DFT results

Task: estimate the hybrid DFT (HSE06) result for a magnesium divacancy (V_{Mg}–V_{Mg}) in rock salt magnesium oxide (remark: v_Mg–v_Mg(-4) may not be converged).
Answer: pairing energy for (V_{Mg}-V_{Mg})⁴⁻ formed from V_{Mg}²⁻ + V_{Mg}²⁻ (positive if bound) -1.79 eV